{"formula": "Pb3Sn2Se5", "sg": "Immm", "case": "(001) surface, 10.7 Å film", "xc": "GAM", "ionization potential [eV]": 4.57}
{"formula": "HfZr2", "sg": "P6/mmm, hexagonal", "xc": "r²SCAN", "electronic DOS in a window of about ±0.4 eV centered on the Fermi energy [states/eV per atom]": 0.812}
{"formula": "AsGaIn2Sb2 (100)", "sg": "I-4m2, tetragonal", "case": "11.0 Å slab", "xc": "HISS+SOC", "ionization potential [eV]": 4.98}
{"formula": "AlNiTh", "sg": "P-62m, hexagonal", "xc": "MACE-MPA-0 (machine-learned potential)", "formation enthalpy [eV per atom]": -0.61}
{"formula": "SrSnO3", "sg": "Imma", "case": "Hf substituting for Sr, 1 in 8", "xc": "PBEsol", "energy of substitution [eV]": 1.67}
{"formula": "MgPt2In", "sg": "I4/mmm", "case": "neutral Mg vacancy, 32-atom cell, from the pure elements", "xc": "PBEsol", "remark": "doubtful", "energy of formation [eV]": 1.89}
{"formula": "Ba4LaO5", "sg": "I4", "case": "(100) surface, 8.5 Å film", "xc": "WC", "electronic DOS in a window of about ±0.2 eV centered on the Fermi energy [states/eV per atom]": 0.281}
{"formula": "Cu2MoSe4", "sg": "I-42m", "case": "sheet, 2 layers", "xc": "optB86b-vdW", "theoretical minimum direct band gap [eV]": 1.314}
{"formula": "ordered PbS0.75Te0.25", "sg": "Fmmm, orthorhombic", "xc": "HSE06", "volume per atom [Å^3/atom]": 28.5}
{"formula": "Cu3Ni2Ti", "sg": "R3m, rhombohedral", "xc": "r²SCAN", "formation enthalpy [eV per atom]": -0.08}
{"formula": "Au3Cu4Rh (100)", "sg": "C2/m, monoclinic", "case": "6.0 Å slab", "xc": "r²SCAN", "remark": "doubtful", "electronic DOS in a window of about ±0.2 eV centered on the Fermi energy [states/eV per atom]": 0.430}
{"formula": "ordered CdSe0.2Te0.8", "sg": "Imm2, orthorhombic", "xc": "PBEsol", "B0 [GPa]": 43}
{"formula": "ordered Ga0.5Al0.5As (11-20)", "sg": "P-3m1, trigonal", "case": "5.6 Å slab", "xc": "LDA", "theoretical bandgap energy [eV]": 0.00}
{"formula": "As3Cd2PPb2", "sg": "C2, monoclinic", "xc": "BEEF-vdW", "Debye temperature from elastic constants [K]": 181.4}
{"formula": "AlMn5Ta4", "sg": "P4/mmm, tetragonal", "xc": "r²SCAN", "a-axis lattice constant [angstrom]": 3.055, "c lattice constant [angstrom]": 14.86}
{"formula": "Ag3Ga2Zn3 (010)", "sg": "C2/m, monoclinic", "case": "5.1 Å slab", "xc": "r²SCAN", "avg. NN distance rNN [angstrom]": 2.610, "slab thickness between the outermost nuclei [angstrom]": 3.312, "shortest interatomic distance d_min [angstrom]": 2.554}
{"formula": "Pt4Ag", "sg": "R-3m", "xc": "HSE06", "electronic DOS in a window of about ±0.4 eV centered on the Fermi energy [states/eV per atom]": 0.882}
{"formula": "CdGe2O5", "sg": "P-1", "case": "(010) surface, 9.9 Å film", "xc": "rVV10", "remark": "doubtful: it includes the strain energy of another functional's geometry", "E_surf [J m-2]": 1.45}
{"formula": "SrCaBi6", "sg": "P4/mmm", "case": "neutral Bi-on-Ca antisite, 32-atom cell", "xc": "PBEsol", "remark": "doubtful", "electronic DOS in a window of about ±0.4 eV centered on the Fermi energy [states/eV per atom]": 0.576}
{"formula": "Cd5HgO6", "sg": "C2/m, monoclinic", "xc": "PBEsol", "remark": "doubtful", "electronic DOS in a window of about ±0.4 eV centered on the Fermi energy [states/eV per atom]": 0.284}
{"formula": "TaIr", "sg": "Pmma", "xc": "HSE06", "electronic DOS in a window of about ±0.4 eV centered on the Fermi energy [states/eV per atom]": 0.608}
{"formula": "Fe5SbAs3", "sg": "Imm2", "xc": "PET-OMat-S (machine-learned potential)", "formation enthalpy [eV per atom]": -0.04}
{"formula": "titanium diboride (TiB2)", "sg": "P-3m1, trigonal", "case": "Zr at the Ti position, 1 of 18 replaced", "xc": "r²SCAN", "electronic DOS in a window of about ±0.4 eV centered on the Fermi energy [states/eV per atom]": 0.130}
{"formula": "Zr2NbTe6", "sg": "C2/m", "case": "sheet, 1 layer", "xc": "vdW-DF2", "theoretical bandgap energy [eV]": 0.00}
{"formula": "AlAu (010)", "sg": "Pnma, orthorhombic", "case": "8.8 Å slab", "xc": "r²SCAN", "remark": "doubtful", "electronic DOS in a window of about ±0.2 eV centered on the Fermi energy [states/eV per atom]": 0.243}
{"formula": "indium(II) bromide (InBr2)", "sg": "Pnna, orthorhombic", "case": "(001) facet, 5.2 Å slab", "xc": "HSE06", "conduction band minimum below the vacuum level [eV]": 3.19}
{"formula": "Cd5Se2Te4Zn", "sg": "P3m1, trigonal", "case": "As at the Te position (site 2 of 4), 1 of 16 replaced", "xc": "r²SCAN", "a-axis lattice constant [angstrom]": 4.458, "c lattice constant [angstrom]": 22.02, "average bond length at the dopant site (4 nearest neighbors) [angstrom]": 2.546, "relative change in volume per atom [%]": -1.067}
{"formula": "Al2Au3", "sg": "R-3m, rhombohedral", "xc": "PBEsol", "electronic DOS in a window of about ±0.4 eV centered on the Fermi energy [states/eV per atom]": 0.324}
{"formula": "As3Ga6In2Sb5", "sg": "Fmm2, orthorhombic", "case": "neutral Sb interstitial, 32-atom host supercell, chemical potentials taken from the elemental phases", "xc": "HSE06", "remark": "doubtful: it includes the strain energy of another functional's geometry", "energy of formation [eV]": 3.52}
{"formula": "AlRhRuTi (110)", "sg": "F-43m, cubic", "case": "6.4 Å slab", "xc": "PBEsol", "electronic DOS in a window of about ±0.2 eV centered on the Fermi energy [states/eV per atom]": 0.660}
{"formula": "AlCu3Sc2", "sg": "P63/mmc, hexagonal", "case": "neutral Al antisite on the Sc site, 36-site supercell", "xc": "HSE06", "electronic DOS in a window of about ±0.4 eV centered on the Fermi energy [states/eV per atom]": 0.462}
{"formula": "Co2PtSi2", "case": "(100) film, about 13 Å thick (on the ordered crystal's own axes), with Ru for the outermost Co", "xc": "HSE06", "work function [eV]": 4.54}